1. Hf₂ZrTi₃Nb₃Ga₃ (space group Cmm2, #35): rVV10 electronic DOS in a window of about ±0.4 eV centered on the Fermi energy 1.072 states/eV per atom
2. NiTaO₄ (space group I4̄m2, #119): r2SCAN+rVV10 (remark: doubtful: a missing or small moment may come from starting with too little spin, or none) electronic DOS in a window of about ±0.4 eV centered on the Fermi energy 0.244 states/eV per atom
3. MgScCu2 (space group Immm): GGA-PBEsol electronic DOS in a window of about ±0.4 eV centered on the Fermi energy 0.634 states/eV per atom
4. Ta₂NbN₃ (space group Ima2, #46): HSE electronic DOS in a window of about ±0.4 eV centered on the Fermi energy 0.084 states/eV per atom